Calculated properties

TmCoGa3 (Pnma) was studied in r2SCAN (remark: 4f moments left out; the magnetic order is undecided), where its largest local moment equals 0.52 Bohr magnetons, its magnetic polarization J equals 0.00 T, its magnitude of the spin polarization at the Fermi level equals 0.00 % and its energy change from FM to the most stable non-FM ordering equals -2 meV per magnetic atom.

Within r2SCAN+DMFT at 600 K with a fixed double counting, paramagnetic, NiSbAs (P2_13) (double counting: fixed, bands: r2scan, kelvin: 600) is found to have a DMFT gap in the paramagnetic phase of 0.0 eV, a DMFT mass enhancement of 1.08, a Sommerfeld coefficient γ per formula unit from DMFT of 2.1 mJ/(mol K²), a max. long-lived local moment m_z (DMFT, PM phase) of 0.00 Bohr magnetons and a largest unscreened (instantaneous) local moment along one axis within DMFT of 1.02 Bohr magnetons.

Within r2SCAN, YCo2Si2 (I4/mmm) is found to have a volume of 14 A^3/atom.

Within HSE06, CuMn2Ti3(PO4)6 (P1) is found to have a volume of 12 A^3/atom.